Simulation summary

compound; space group; functional; remark; result
Cu3MnS4; P-43m, cubic; r²SCAN; -; "slope of Eg versus pressure -67.2 meV/GPa; calculated band gap volume deformation potential 2.98 eV; calculated logarithmic volume derivative of the minimum direct bandgap 2.82 eV; d ln M/d ln V 0.07; K 44.4 GPa"
Rb2SBr6; Fm-3m, cubic; r2SCAN+rVV10; -; "slope of Eg versus pressure -111 meV/GPa; calculated band gap volume deformation potential 2.04 eV; K 18.3 GPa"
NaBaB5O9; P21/c, monoclinic; r²SCAN; -; "slope of Eg versus pressure 137 meV/GPa; calculated band gap volume deformation potential -4.17 eV; K 30.3 GPa"
LaAlGeO5; C2/c, monoclinic; r²SCAN; -; "slope of Eg versus pressure 39.8 meV/GPa; calculated band gap volume deformation potential -5.78 eV; calculated logarithmic volume derivative of the minimum direct bandgap -5.37 eV; K 145 GPa"
CsSnBi; P63mc, hexagonal; r2SCAN+rVV10; -; "slope of Eg versus pressure -15.9 meV/GPa; calculated band gap volume deformation potential 0.36 eV; calculated logarithmic volume derivative of the minimum direct bandgap 0.04 eV; K 22.6 GPa"
BaFeTeO6; P312, trigonal; r2SCAN+U; -; "slope of Eg versus pressure 7.3 meV/GPa; calculated band gap volume deformation potential -0.65 eV; calculated logarithmic volume derivative of the minimum direct bandgap -0.70 eV; d ln M/d ln V 0.19; K 88.8 GPa"
M-YTaO4; C2/c; r²SCAN; -; "slope of Eg versus pressure 1.8 meV/GPa; calculated band gap volume deformation potential -0.29 eV; calculated logarithmic volume derivative of the minimum direct bandgap 0.55 eV; K 161 GPa"
MgMn2WO6; P21/c, monoclinic; r2SCAN+U; -; "slope of Eg versus pressure -13.0 meV/GPa; calculated band gap volume deformation potential 2.07 eV; calculated logarithmic volume derivative of the minimum direct bandgap 2.40 eV; d ln M/d ln V 0.09; K 159 GPa"
NiAlIO6; P42nm, tetragonal; r²SCAN; -; "slope of Eg versus pressure 24.1 meV/GPa; calculated band gap volume deformation potential -4.81 eV; calculated logarithmic volume derivative of the minimum direct bandgap -4.94 eV; d ln M/d ln V 0.01; K 200 GPa"
C7H5MgNO5; P21/c, monoclinic; r2SCAN+rVV10; -; "slope of Eg versus pressure -15.9 meV/GPa; calculated band gap volume deformation potential 0.43 eV; calculated logarithmic volume derivative of the minimum direct bandgap 0.67 eV; K 26.8 GPa"
Nd3CuGeSe7; P63, hexagonal; r2SCAN+rVV10; 4f levels left out; "slope of Eg versus pressure -12.6 meV/GPa; calculated band gap volume deformation potential 0.78 eV; calculated logarithmic volume derivative of the minimum direct bandgap 0.73 eV; K 62.2 GPa"
BaAg2O2; I41/amd, tetragonal; r²SCAN; -; "slope of Eg versus pressure 3.1 meV/GPa; calculated band gap volume deformation potential -0.18 eV; calculated logarithmic volume derivative of the minimum direct bandgap -0.18 eV; K 59.2 GPa"